Calculated properties

Within SOGGA, Zr4ZnC2Bi [P-6m2] (remark: doubtful: it includes the strain energy of another functional's geometry) is found to have a ΔHf of -0.64 eV per atom.

Pd2CuSn4 [R-3m] (+3% biaxial strain in the (11-20) plane, other dimensions held) was studied in GAM, where its DOS within ~0.2 eV of EF equals 0.427 states/eV per atom, its E(ε) − E(0) equals 14.06 meV per atom and its mean in-plane stress σ∥ (positive = tensile) equals 3.224 GPa.

Within PET-OMat-S (machine-learned potential), CrNi4Au3 [I4/mmm] (remark: without LO-TO splitting) is found to have a maximum zone-center phonon frequency (no LO-TO splitting) of 228 cm^-1.

Within PET-OMat-S (machine-learned potential), Au2Ag2Ga [C2/c] is found to have a ΔHf of -0.10 eV per atom.

Within HSE06 hybrid DFT, YPo [P6_3/mmc] is found to have a DOS within ~0.2 eV of EF of 0.562 states/eV per atom, a shear modulus (VRH average) of 25.47 GPa, a modulus of elasticity (Hill average) of 66.45 GPa, an elastic constant C11 of 84.23 GPa, an elastic constant C12 of 37.40 GPa and an elastic constant C13 of 44.39 GPa.

Within WC, Cu5PtNi2 [I4/mmm] (remark: doubtful: it includes the strain energy of another functional's geometry) is found to have a ΔHf of -0.02 eV per atom.

lithium thioantimonate (Li3SbS4) [I4/mmm] (under 3 GPa pressure) was studied in r2SCAN+D4 (remark: doubtful: the average over energy may be far from the value at the Fermi level itself, and can even change the other way), where its DOS within ~0.2 eV of EF equals 0.447 states/eV per atom.

Within r2SCAN meta-GGA, Na2PdNiH6 [P-3m1] is found to have a V/N of 10.6 A^3/atom.